Calculated properties

* fcc Cu(111)/Cu(111) interface with 12 × 10¹⁴ N atoms/cm² between the two sides, listed from the bottom up, close-packed rows parallel, the two leads twinned: LAK + Landauer transport (remark: the same calculation in r2SCAN missed its lab check on sharp joins of pure metals; an idealized interface; a lower structure may exist) area-normalized resistance 3.60 fΩ m², mean reflection coefficient for electrons 80.1 %, Landauer conductance per unit area 0.2226 ×10¹⁵ S/m²